Simulation summary

At the PET-OMAD-S (machine-learned potential) level, GaAlBi₂O₆ (space group R3̄) (at 15 GPa) shows an atomic volume of 10.4 Å³ per atom. At the HSE06@PBE level, stannite-type SnZnAg₂S₄ (-0.75% biaxial strain in the (110) plane) shows a calculated minimum direct band gap of 1.207 eV. According to PET-OMAD-S (machine-learned potential), SnGeTe₂ (space group P4/mmm) has a configurational energy (R3̄m ordering taken as zero) of 22.91 meV per atom. At the RPBE level, a sheet of Ga2SeS (-0.5% biaxial strain in its plane) (remark: doubtful) shows an ionization potential of 5.97 eV.